First-principles data

monoclinic Pb$_6$S$_5$Te (space group P2/m, #10), (110) slab, 3.7 Å thin film | HSE06 | ⟨d$_{NN}$⟩ 2.642 Å | slab thickness d between the centres of the outermost atoms 3.249 Å | shortest nearest-neighbor distance 2.517 Å
In3AlN3P (space group P3m1), (11-20) surface, 8.9 Å film | r2SCAN | ⟨d$_{NN}$⟩ 2.073 Å | slab thickness d between the centres of the outermost atoms 8.785 Å | shortest nearest-neighbor distance 1.784 Å
monoclinic GePt$_2$Si$_2$ (space group P2$_1$/m, #11), (010) slab, 3.6 Å thin film | PBEsol | ⟨d$_{NN}$⟩ 2.340 Å | slab thickness d between the centres of the outermost atoms 3.451 Å | shortest nearest-neighbor distance 2.295 Å
cubic IrRh$_3$ (space group Pm$\bar{3}$m, #221), (111) slab, 6.6 Å thin film | r2SCAN | ⟨d$_{NN}$⟩ 2.639 Å | slab thickness d between the centres of the outermost atoms 4.294 Å | shortest nearest-neighbor distance 2.632 Å